monoclinic ZrO2 (space group P21/c), vacancy of O next to a vacancy of Zr, charge -1, spin 1/2, on the O site with 3 Zr at a mean 2.09 Å, about C1 symmetry, nucleus: Zr with 7 O at 2.05 to 2.27 Å, 4.63 Å from the atom with the most spin; r2SCAN on HSE06 geometries (remark: this charge is never the stable one; the isotropic part is numerically unsure by about 3 MHz; the isotropic part lacks core polarization; in a test radical the isotropic part was over 25% off the all-electron value); ⁹¹Zr Fermi contact term A$_{iso}$: -2.45 MHz